DFT results

- tetragonal AgI (silver iodide) [I-4m2], S(I), under +3% of biaxial strain in the (001) plane, 1 in 16: GGA-PBE (remark: doubtful) total spin magnetic moment of the cell 0.189 Bohr magnetons, max. atomic spin moment ms 0.032 Bohr magnetons